We ran r2SCAN+rVV10 on the reaction [C4H9O3P]H* + HfCl4 → [C4H9O3P]HfCl3* + HCl at a full inhibitor layer of butylphosphonic acid (bound by BuPO3H2 + OH* → PC4H10O3* + H2O; 3.4 per nm²), less one molecule per cell, on OH-terminated a-MoO3 (4.1 OH/nm²) as a model for molybdenum native oxide (1.46 nm² supercell) (remark: not checked against measurements; one patch of a glass that a learned potential made; the reference layer relaxed to a lower form) and found that its adsorbed-product state energy with respect to the isolated reactants is -1.19 eV.
When the reaction C4H9S* + H2O → BuSH + OH* at a full inhibitor layer of butanethiol (bound by BuSH + OH* → C4H9S* + H2O; 3.3 per nm²) on a-HfO2 (6.7 OH/nm²) (1.19 nm² supercell, gas pressure 10 Pa) is calculated with transition-state theory on optB88-vdW//r2SCAN+rVV10 (remark: r2SCAN+rVV10 missed its lab check on layers' densities and losses; an upper limit; from a constrained structure, not a true saddle; one patch of a glass that a learned potential made; with estimated vibrations), the log10 of the net rate per site in s⁻¹ at 150 °C, ignoring competing reactions is -0.4, the log10 of the net rate per site in s⁻¹ at 250 °C, ignoring competing reactions is 0.3, the log10 of the net rate per site in s⁻¹ at 350 °C, ignoring competing reactions is 0.8 and the log10 of the net rate per site in s⁻¹ at 450 °C, ignoring competing reactions is 1.2.
When the gas-phase dissociation SiF3(Me-amd)⁺ → SiF3⁺ + Me-amd (Me-amd: N,N'-dimethylacetamidinato) is calculated with ωB97M-V//ωB97X-D3(BJ) (remark: not checked against measurements), the energy of dissociation at 0 K is 5.30 eV.
When wurtzite GaN with Zn on 4.17% of the cation sites and Si on 4.17% of the cation sites (stress-free, one quasi-random Ga44Zn2Si2N48 cell, single domain) is calculated with DFT (LDA) (remark: not checked against measurements), the e33 piezoelectric coefficient is 0.81 C m⁻², the e31 piezoelectric coefficient is -0.47 C m⁻², the e15 piezoelectric coefficient is -0.32 C m⁻² and the effective piezoelectric stress coefficient e31,f of a clamped film is -0.67 C m⁻².
We ran PBEsol ΔSCF on r2SCAN+rVV10 geometries on a Hf atom (in Cl2HfO; bonded to O and 2 Cl, and to 2 O of the surface) of the adsorbed product of the step O-HfCl3* + O → O-HfOCl2* + Cl (earlier: HfCl4 binds at O-H and loses Cl as HCl) on SiO2(101) (α-cristobalite, single SiOH: 4.9 nm⁻²) (coverage 0.61 × 10¹⁴ cm⁻²) (remark: not checked against measurements; the product may have lower forms; less sure, as electrons probably drifted into a level that the hole pulls down; less sure for a transition metal in a compound) and found that its hafnium 4f7/2 core-electron binding energy shift (ΔCEBE) from Hf bonded to 4 Cl in gaseous HfCl4 is -1.26 eV.
We ran transition-state theory on rev-vdW-DF2//r2SCAN+rVV10 on (1-ethyl-1,4-cyclohexadiene)(ethylbenzene)ruthenium adsorbed on a full inhibitor layer of ethanol (bound by EtOH → C2H5O* + ½ H2; 6.7 per nm²), less one molecule per cell, on bare TiN(100) surface (1.78 nm² supercell) (remark: not checked against measurements; its electronic state is in doubt; with estimated vibrations) and found that its base-10 logarithm of the rate constant for desorption of the intact molecule in s⁻¹ at 150 °C is 12.5.
We ran HSE06 (partly with r2SCAN force constants) + T-matrix and Boltzmann transport on a Cr-on-Si substitution in 3C-SiC (charge +2, defect conc. 1E20 cm-3, w/o free-carrier scattering) (remark: the same calculation in r2SCAN missed its lab check on dopants that give free carriers; the defect's scattering is probably a little low; may not be converged in the phonon mesh; from a small supercell, whose images affect the defect strongly) and found that its lattice thermal conductivity at 300 K with a boundary scattering length of 20 nm is 30.6 W m-1 K-1, its lattice thermal conductivity at 300 K with a boundary scattering length of 100 nm is 69.7 W m-1 K-1 and its lattice thermal conductivity at 300 K with a boundary scattering length of 1000 nm is 138 W m-1 K-1.
We ran HSE06 ΔSCF on r2SCAN+rVV10 geometries on a Cl atom (in Cl3Hf; bonded to Hf; one of 3 alike) of the adsorbed product of the step Si-H* + HfCl4 → Si-HfCl3* + HCl on H/Si(100)-(2×1) (1 ML, one H per dimer atom) (coverage 0.85 × 10¹⁴ cm⁻²) (remark: its lab check passed, but had no case like this; the product may have lower forms; less sure, as electrons probably drifted into a level that the hole pulls down) and found that its Cl 2p3/2 XPS peak position on a binding-energy scale zeroed at the adsorbate-free surface's vacuum level and calibrated with one measured line is 204.46 eV.
We ran B2GP-PLYP-D3(BJ)//ωB97X-D3(BJ) on the gas-phase dipolar dissociation e⁻ + AuS → Au⁺ + S⁻ + e⁻ (remark: not checked against measurements; includes a large, rough spin-orbit shift) and found that its 0 K thermochemical threshold energy is 9.88 eV.
When the gas-phase ion-pair formation e⁻ + BH2(OtBu) → BH2⁻ + OtBu⁺ (rearranged) + e⁻ is calculated with CCSD(T)//ωB97X-D3(BJ) (remark: not checked against measurements; a ground state's spin is unsure), the 0 K thermochemical threshold energy is 11.72 eV.
When the product complex of the gas-phase oxygen transfer Ir(acac)(CO)2 + N2O → IrO(acac)(CO)2 + N2 (singlet; acac: acetylacetonate) is calculated with PW6B95-D3(BJ)//ωB97X-D3(BJ) (remark: not checked against measurements; spin-contaminated), the ΔH(298 K) relative to separated reactants is 96.1 kJ/mol.
We ran transition-state theory on r2SCAN-D4//ωB97M-V on the gas-phase reaction TaH5 + NH3 → TaH4(NH2) + H2 (remark: not checked against measurements; the reactants first form a complex; the barrier from the reactants' complex may be much higher; at the collision or kT/h limit) and found that its log10 of the effective first-order rate constant in s⁻¹ for 100 Pa of coreactant at 200 °C is 7.0 and its log10 of the effective first-order rate constant in s⁻¹ for 100 Pa of coreactant at 300 °C is 6.9.
When the gas-phase dissociative ionization e⁻ + MoCpMe → MoMe + Cp⁺ + 2 e⁻ is calculated with CCSD(T)//ωB97X-D3(BJ) (remark: not checked against measurements; a large triples correction), the 0 K thermochemical threshold energy is 11.87 eV.
We ran PBEsol ΔSCF on r2SCAN+rVV10 geometries on a surface Mo atom (bonded to H and 10 Mo, and to N of the adsorbate; 0.1 Å above the adsorbate-free surface's top heavy atom) beside the adsorbed product of the step N2H4 → NHNH2* + H* (N2H4 dissociates at a bond to H) on bare Mo(110) (coverage 0.89 per nm²) (remark: the product may have lower forms) and found that its Mo 3d5/2 XPS peak position on a Fermi-referenced binding-energy scale calibrated with one measured line is 227.85 eV and its ΔBE(Mo 3d5/2) vs. the substrate peak is -0.04 eV.
We ran DFT-r2SCAN on a Co-on-Al substitution in wurtzite AlN (space group P63mc) (neutral charge state, spin magnetic moment 4 μ_B) and found that its Co self-force constant along the softest principal axis is 11.6 eV/Å², its on-site force constant of Co along the intermediate principal axis is 13.1 eV/Å² and its maximum principal value of the onsite force-constant tensor Φ_ii of the cobalt atom is 19.9 eV/Å².
We ran r2SCAN-D4//ωB97X-D3(BJ) on an intermediate in the gas-phase ligand-exchange reaction GaF3 + AlCl3 → GaClF2 + AlCl2F (on the singlet surface, new bonds made with the old ones still present) (remark: not checked against measurements) and found that its ΔH(298 K) relative to separated reactants is -189.6 kJ/mol.
We ran ωB97M-V//ωB97X-D3(BJ) on the gas-phase dissociation BiMe2⁺ → BiMe + CH3⁺ (remark: not checked against measurements) and found that its energy of dissociation at 0 K is 4.41 eV.
We ran PBEsol + Boltzmann transport with a constant mean free path on LuPd3 (space group Pm-3m) (r2SCAN structure) (remark: not checked against measurements) and found that its transverse orbital magnetoresistance Δρ/ρ at Bλ = 100 T nm (averaged over three axes) is 0.98 %, its transverse orbital magnetoresistance Δρ/ρ at Bλ = 1000 T nm (averaged over three axes) is 27 %, its longitudinal orbital MR ratio [ρ(B) − ρ(0)]/ρ(0) at Bℓ = 100 T nm, three-axis mean is 0.42 % and its longitudinal orbital MR ratio [ρ(B) − ρ(0)]/ρ(0) at Bℓ = 1000 T nm, three-axis mean is 11 %.
We ran LAK on r2SCAN geometries on an O atom (neighbours Zn at 1.83 Å (which has 3 O), In at 2.16 Å (5 O), In at 2.21 Å (5 O); 3.89 Å from the defect) at an O vacancy (charge +1; the missing O was bonded to 3 In and 1 Ga; nearest metals In at 2.3 Å, Ga at 2.3 Å, In at 2.4 Å, In at 2.5 Å and In at 3.6 Å) in underdense amorphous InGaZnO4 of density 4.75 g/cm³ (remark: not checked against measurements; a learned potential made the glass; this form is never the stable one in HSE06) and found that its contact hyperfine parameter for O-17 is -33.5 MHz, its smallest-magnitude principal value of the ¹⁷O hyperfine tensor is -20.9 MHz, its intermediate-magnitude principal component of the oxygen-17 hyperfine interaction is -21.2 MHz and its oxygen-17 principal hyperfine parameter A of largest magnitude is -58.4 MHz.
We ran harmonic transition-state theory on optB88-vdW//rev-vdW-DF2 on the reaction SiH4* + Cl* → SiH3* + HCl* on Mo/Si-terminated tetragonal MoSi2(110) (remark: the same calculation in rev-vdW-DF2 missed its lab check on barriers) and found that its log10(k_f/s⁻¹) at 200 °C, per site at unit coverages is 0.0, its log10(k_f/s⁻¹) at 300 °C, per site at unit coverages is 2.2, its log10(k_f/s⁻¹) at 400 °C, per site at unit coverages is 3.7 and its base-10 logarithm of the per-site reverse rate constant in s⁻¹ at 300 °C and unit coverages is 12.6.
We ran RPBE + harmonic transition-state theory on rescaled rev-vdW-DF2 geometries and vibrations on H diffusion from a deeper to a shallower site at Al/Sc-terminated Al3Sc(111) (θ_H = 1.1 atoms/nm², lowest minimum 2.15–4.3 Å deep → lowest subsurface minimum ≤ 2.15 Å deep, tunneling excluded) (remark: not checked against measurements) and found that its log₁₀(k/s⁻¹) at 200 °C is 12.0, its log₁₀(k/s⁻¹) at 300 °C is 12.2 and its log₁₀(k/s⁻¹) at 400 °C is 12.4.
We ran r2SCAN+rVV10 on rutile TiO2 ((110) film strained 25% of the way to the lattice of WO2, space group Imma) (remark: not checked against measurements) and found that its O character of the VBM is 0.95, its Ti character of the VBM is 0.05 and its fractional contribution of titanium to the conduction band edge is 0.96.
We ran harmonic transition-state theory on RPBE//rev-vdW-DF2 on the elementary step CH2CHCHC* + * → CHCHCHC* + H* on Mo3Si(110) with Si termination and found that its log10 of the forward rate constant in s⁻¹ at 200 °C is 3.9, its log10 of the forward rate constant in s⁻¹ at 300 °C is 5.4, its log10 of the forward rate constant in s⁻¹ at 400 °C is 6.5 and its base-10 logarithm of the per-site reverse rate constant in s⁻¹ at 300 °C and unit coverages is 8.5.
We ran ωB97X-D3(BJ) on gaseous GeO(OH)2⁻ (doublet, anion of: dihydroxooxogermanium) and found that its shortest distance from the central germanium atom to a ligand oxygen atom is 1.692 Å, its longest Ge–O distance from the central atom to a ligand is 1.862 Å, its θ_min(O–Ge–O) is 96 deg and its largest O–Ge–O bond angle is 118 deg.
When the gas-phase ion-pair formation e⁻ + PdH2 → PdH⁺ + H⁻ + e⁻ is calculated with r2SCAN-D4//ωB97X-D3(BJ) (remark: not checked against measurements; a species has a lower, rearranged form), the 0 K thermochemical threshold energy is 9.53 eV.
When gaseous Si2 (name: disilicon) is calculated with PBE0-D3(BJ)//ωB97X-D3(BJ) (remark: not checked against measurements), the vertical ionisation energy (VIE) is 7.87 eV, the electron affinity at the fixed neutral geometry is 1.99 eV and the vertical detachment energy of the anion is 2.08 eV.
We ran DD-RSH-CAM on a Cd-on-Sn substitution in α-SnO (space group P4/nmm) and found that its shortest Cd–O bond length, q = 0 is 2.31 Å and its Cd displacement from the ideal lattice site, charge state 0 is 0.08 Å.
When the gas-phase dissociative ionization e⁻ + GaClI2 → GaClI⁺ + I + 2 e⁻ is calculated with ωB97M-V//ωB97X-D3(BJ) (remark: not checked against measurements), the 0 K thermochemical threshold energy is 10.47 eV.
We ran HSE06 on r2SCAN+rVV10 geometries on tetragonal (P42/nmc) HfO2 with Mg on 3.12% of the cation sites and compensating vacancies on 1.56% of the O sites (clamped to the polar phase's (111) plane at -3% biaxial strain, in its own lowest orientation, one quasi-random Hf31MgO63 cell) (remark: not checked against measurements; the tetragonal cell is distorted, and is tetragonal only on average) and found that its calculated VBM–CBM gap (counting any defect levels) is 5.40 eV.
We ran transition-state theory on ωB97M(2)//PBE0-D3(BJ) on the gas-phase reaction GeH4 + H2O → GeH3(OH) + H2 (remark: not checked against measurements; the barrier from the reactants' complex may be much higher) and found that its log10 of the effective first-order rate constant in s⁻¹ for 100 Pa of coreactant at 200 °C is -18.4, its log10 of the effective first-order rate constant in s⁻¹ for 100 Pa of coreactant at 300 °C is -14.5 and its log10 of the effective first-order rate constant in s⁻¹ for 100 Pa of coreactant at 400 °C is -11.7.
When wurtzite AlN with Sc on 12.5% of the cation sites (stress-free, one quasi-random Al42Sc6N48 cell, lowest unconstrained path found for polarization reversal in 48 formula units) is calculated with DFT (LDA) (remark: not checked against measurements), the polarization reversal barrier is 81.0 meV per formula unit.
When a N-on-O substitution in cubic Y2O3 is calculated with DD-RSH-CAM, the shortest N–O bond length, q = +3 is 1.24 Å, the N displacement from the ideal lattice site, charge state +3 is 1.15 Å, the shortest N–O bond length, q = +2 is 1.38 Å, the N displacement from the ideal lattice site, charge state +2 is 0.96 Å, the shortest N–Y bond length, q = 0 is 2.30 Å and the N displacement from the ideal lattice site, charge state 0 is 0.10 Å.